Computed values

## As monovacancy near the interface of Al2O3-capped, In-terminated InAs(001), 8.2 Å into the InAs from interface 2, the lower cation-terminated (001) face of InAs against Al2O3, at a site bonded to 4 In
HISS results
remark: one site in one model; the same calculation in HSE06 missed its lab check
transition level above valence band of InAs (+3/+1): 0.16 eV